Computed values

Compound  Symmetry  Case  Theory  Result
Sr$_{6}$ScAl(BO$_{3}$)$_{6}$  R$\bar{3}$  temp. 600 K  r2SCAN  lattice thermal conductivity 1.7 W/(m K); isotopically pure lattice thermal conductivity 1.7 W/(m K); lattice thermal conductivity in 100 nm grains 1.5 W/(m K); lattice thermal diffusivity 0.57 mm²/s; isochoric heat capacity 3.03 MJ/(m³ K); heat capacity weighted anharmonic linewidth percent of frequency 4.2
AgPtTeO$_{6}$  C2/c  temp. 300 K  r2SCAN  lattice thermal conductivity (a) 13 W/(m K); lattice thermal conductivity (b) 12 W/(m K); lattice thermal conductivity (c) 3.5 W/(m K)
FeBr$_{3}$ (iron(III) bromide)  R$\bar{3}$  temp. 600 K  r2SCAN+U+rVV10  lattice thermal conductivity 1.2 W/(m K); isotopically pure lattice thermal conductivity 1.2 W/(m K); lattice thermal conductivity in 100 nm grains 1.0 W/(m K); lattice thermal diffusivity 0.77 mm²/s; isochoric heat capacity 1.49 MJ/(m³ K); heat capacity weighted anharmonic linewidth percent of frequency 5.3
LiSrN  P4$_{2}$/mmc  temp. 600 K  r2SCAN  lattice thermal conductivity (a) 6.7 W/(m K); lattice thermal conductivity (b) 6.7 W/(m K); lattice thermal conductivity (c) 3.8 W/(m K)
RbV(HPO3)2  Cmc21  at 300 K  r2SCAN+U  lattice thermal conductivity 2.2 W/(m K); isotopically pure lattice thermal conductivity 2.2 W/(m K); lattice thermal conductivity in 100 nm grains 1.9 W/(m K); lattice thermal diffusivity 1.2 mm²/s; isochoric heat capacity 1.91 MJ/(m³ K); heat capacity weighted anharmonic linewidth percent of frequency 3.9
Y$_{2}$Te$_{2}$S  Ibam  temp. 600 K  r2SCAN+rVV10  lattice thermal conductivity (a) 0.91 W/(m K); lattice thermal conductivity (b) 1.1 W/(m K); lattice thermal conductivity (c) 0.89 W/(m K)
LiB6C  Amm2  at 600 K  r2SCAN  lattice thermal conductivity 21 W/(m K); isotopically pure lattice thermal conductivity 23 W/(m K); lattice thermal conductivity in 100 nm grains 13 W/(m K); lattice thermal diffusivity 4.9 mm²/s; isochoric heat capacity 4.37 MJ/(m³ K); heat capacity weighted anharmonic linewidth percent of frequency 1.5
SnGeTe2  R3m  at 300 K  r2SCAN+rVV10  lattice thermal conductivity 2.3 W/(m K); isotopically pure lattice thermal conductivity 2.3 W/(m K); lattice thermal conductivity in 100 nm grains 1.7 W/(m K); lattice thermal diffusivity 1.7 mm²/s; isochoric heat capacity 1.30 MJ/(m³ K); heat capacity weighted anharmonic linewidth percent of frequency 1.4